According to r²SCAN+U, GaFeZnO4 in Imma, No. 74 has an electron density of states mass of 3.5 m_e, an effective density of conduction states at 300 K of 1.6e+20 per cm³, a distance to the next conduction band of its spin of 0.32 eV, a hole mass of 2.2 m_e, a hole density of states mass of 7.1 m_e and an effective density of valence states at 300 K of 4.8e+20 per cm³.
According to r2SCAN, Ti3TaC in C2/m has a mean interband ε2 from 800 to 2500 nm of 39.
At the r2SCAN level, TlSc2P in R-3m, No. 166 shows a wavelength (dip in reflectance) of 440 nm and a reflectance (dip in reflectance) of 43 %.
At the r²SCAN+rVV10 level, ThSrNa2Cl8 in P2/m, No. 10 shows a hole mass (at 8° from [101]) of 1.7 m_e and a hole mass (at 7° from [10−1]) of 18 m_e.
At the r2SCAN level, FeRh5Pt4 in P4/mmm shows a shear modulus of 105 GPa, a Young's modulus of 277 GPa, a Poisson ratio of 0.32, a density of 15.8 g/cm³, a hydrostatic bulk modulus of 261 GPa and a universal anisotropy index of 0.34.
According to r²SCAN shifted to the HSE06 gap, Zr2ON2 in P1, No. 1 has an onset of direct absorption at 1 per μm of 3.30 eV, a calculated onset above band gap of 0.47 eV, an onset of direct absorption at 10 per μm of 3.89 eV, a direct absorption at 589 nm of 0.00 per μm and an efficiency of an ideal solar cell 0.5 μm thick by direct absorption of 2.4 %.
According to r2SCAN, Sc2HfTiP4 in P2/m has an interband ε2 (0.5 eV) of 19, an interband ε2 (0.75 eV) of 14, an interband ε2 (1 eV) of 12, an interband ε2 (1.25 eV) of 11, an interband ε2 (1.5 eV) of 10 and an interband ε2 (2 eV) of 10.
At the r2SCAN level, Nb3FrO8 in Cmcm, No. 63 shows a field gradient Vzz (Fr) of -9.73 ×10²¹ V/m² and a field gradient's asymmetry (Fr) of 0.50.